Calculations on the H-H pair (interstitial H) in Cu (space group Fm-3m) (108-site supercell, 5.07 Å apart, sharing no host neighbours, each H beside 6 Cu) with RPBE on rescaled r2SCAN geometries (remark: not checked against measurements) yield a binding energy (positive if they attract) of -0.015 eV.